First-principles data

Calculations on an In atom (bonded to 4 O; to 5 O without the defect; 2.02 Å from the defect) at an O vacancy (charge +2; the missing O was bonded to 2 In and 1 Ga; nearest metals Ga at 1.8 Å, In at 2.0 Å, In at 2.5 Å, In at 3.4 Å and Zn at 3.5 Å) in amorphous In-Ga-Zn-O (In:Ga:Zn = 3:1:1) with HSE06 on r2SCAN geometries (remark: such values missed their lab check, which had only other elements; a learned potential made the glass; includes a lasting rearrangement of the glass) yield a QCC C_Q for In-115 of -445 MHz. Calculations on an In atom (bonded to 4 O; to 6 O without the defect; 2.62 Å from the defect) at an O vacancy holding one H (charge +1; as H on metal; the missing O was bonded to 4 In; nearest metals In at 2.1 Å, In at 2.3 Å, In at 2.5 Å, In at 2.6 Å and Ga at 3.3 Å) in amorphous In-Ga-Zn-O (In:Ga:Zn = 4:1:1) with r2SCAN (remark: such values missed their lab check, which had only other elements; a learned potential made the glass) yield a QCC C_Q for In-115 of -248 MHz and a quadrupolar asymmetry parameter ηQ of 0.47. Calculations on an In atom (bonded to 6 O at 2.13 to 2.29 Å) in a-In-Ga-O (cation ratio In:Ga = 1:1) (defect-free, melt-quenched sample 8) with r2SCAN with semicore states (remark: such values missed their lab check, which had only other elements; a learned potential made the glass) yield a QCC C_Q for In-115 of 159 MHz. With r2SCAN, we obtain for an In atom (bonded to 5 O; 2.85 Å from the defect) at an O vacancy holding one H (charge -1; as H on metal; the missing O was bonded to 3 In; nearest metals In at 1.7 Å, In at 2.0 Å, In at 2.3 Å, In at 2.9 Å and Zn at 3.4 Å) in a-In-Zn-O (cation ratio In:Zn = 5:1) (remark: such values missed their lab check, which had only other elements; a learned potential made the glass; the structure isn't a minimum in HSE06; it may ionize in a larger cell; metals trap two of the electrons, and in HSE06 such forms are almost never as stable as charge +1) a QCC C_Q for In-115 of -167 MHz and a quadrupolar asymmetry parameter ηQ of 0.34. With r2SCAN, we obtain for an In atom (with a share of the trapped electrons; neighbours O at 2.15, 2.20, 2.20, 2.27 and 2.37 Å; nearest metal In at 2.82 Å; 2.1 Å from the defect) at an O vacancy with one H 2.6 Å away (charge -1; as H on metal; the missing O was bonded to 4 In; the metals nearest to the vacant site are In at 1.8 Å, In at 2.1 Å, In at 2.3 Å, In at 3.0 Å and In at 3.9 Å) in amorphous In2O3 (remark: such values missed their lab check, which had only other elements; a learned potential made the glass; it may ionize in a larger cell; metals trap two of the electrons, and in HSE06 such forms are almost never as stable as charge +1; the sign means little, as η is near 1) a QCC C_Q for In-115 of -77 MHz and a quadrupolar asymmetry parameter ηQ of 0.99. Calculations on an In atom (bonded to 6 O at 2.10 to 2.38 Å) in amorphous In-Ga-Zn-O (In:Ga:Zn = 3:2:1) (defect-free, melt-quenched sample 5) with LAK on r2SCAN geometries (remark: such values missed their lab check, which had only other elements; a learned potential made the glass) yield a QCC C_Q for In-115 of 283 MHz. Calculations on an In atom (bonded to 6 O; 3.79 Å from the defect) at an O vacancy holding one H (charge -1; as H on metal; the missing O was bonded to 2 In and 1 Ga; nearest metals In at 1.6 Å, In at 2.1 Å, Ga at 2.4 Å, Zn at 3.6 Å and In at 3.9 Å) in amorphous In-Ga-Zn-O (In:Ga:Zn = 10:1:1) with HSE06 on r2SCAN geometries (remark: such values missed their lab check, which had only other elements; a learned potential made the glass; it may ionize in a larger cell; metals trap two of the electrons, and in HSE06 such forms are almost never as stable as charge +1) yield a QCC C_Q for In-115 of -121 MHz. With HSE06 on r2SCAN geometries, we obtain for an In atom (bonded to 6 O; to 5 O without the defect; 3.40 Å from the defect) at an O vacancy holding one H (charge +1; as H on metal; the missing O was bonded to 1 In and 2 Zn; nearest metals Zn at 1.9 Å, In at 1.9 Å, Zn at 2.4 Å, In at 3.4 Å and In at 3.5 Å) in a-In-Zn-O (cation ratio In:Zn = 2:1) (remark: such values missed their lab check, which had only other elements; a learned potential made the glass) a QCC C_Q for In-115 of -274 MHz.